Simulation summary

## BaCe2Se3 (P-3m1)
DFT (PBEsol) results
remark: without LO-TO splitting
top optical phonon: 192 cm-1

## B$_3$N$_2$P (#119)
PET-MAD-S 1.6 (machine-learned potential) results
remark: without LO-TO splitting
top optical phonon: 1051 cm-1

## InNi2Ga (P4/mmm)
DFT (PBEsol) results
remark: without LO-TO splitting
top optical phonon: 211 cm-1

## PbSc$_2$ (#194)
HSE06 hybrid DFT results
remark: without LO-TO splitting
top optical phonon: 222 cm-1